First-principles data

compound & symmetry & system & method & ionisation energy [eV] \\
\hline
InAlAsSb & #31 & (110) facet, thickness t = 11.2 Å & SCAN+rVV10 & 5.12 \\
Ge3Si & Pmc21 & (010) surface, 13.7 Å film, hydrogen-capped & GGA-PBEsol & 4.25 \\
IrSbS & #29 & (010) facet, thickness t = 18.1 Å & r²SCAN & 4.97 \\
AgBS$_2$ & #15 & (001) facet, thickness t = 9.2 Å & DFT-LDA & 6.04 \\